DFT results

pyrite-type HAlO₂, P-for-O substitution, on 1 of 16 sublattice sites
functional: SevenNet-0 (machine-learned potential)
substitution energy: 7.41 eV